Computed values

When NbS (Pnma, orthorhombic) is calculated with DFT (PBE), the density is 6.51 g/cm³, the energy above competing phases is 51 meV/atom, the cohesive energy is 5.99 eV/atom and the states at Fermi level is 0.64 per eV per atom.
We ran r²SCAN+rVV10 with independent particles and G0W0's gap, at long wavelengths on TiP2O6 (R-3, rhombohedral) (gap: G0W0, wavelength: 589, thickness: 500) and found that its long-wave refractive index by independent particles is 1.85 and its long-wave birefringence by independent particles is 0.041.